Simulation summary

TASK on r²SCAN geometries run on heavily doped GaAs (F-43m) with 1.56% substitution of As by O ([O] = 3.4×10²⁰ cm⁻³), non-SOC calculation, ordered array of neutral impurities, host at its undoped r2SCAN lattice constants (remark: not checked against measurements; one dopant per cell can't show mixed charge states) finished: number of free carriers per dopant atom in the host bands = 0.00
HSE06+rVV10 on r²SCAN+rVV10 geometries run on one scandium atom on a suspended hexagonal BN single layer with one boron monovacancy (remark: the same calculation in r2SCAN+rVV10 missed its lab check) finished: E_ads at the most favorable site, referenced to the isolated atom, positive for binding = 11.75 eV, relative energy of the permeation transition state (reference: isolated atom) = -9.65 eV, energy of the lowest-energy site referenced to the adatom on the pristine sheet = -11.46 eV, energy at the through-sheet saddle point with respect to an adatom on the defect-free sheet = -9.36 eV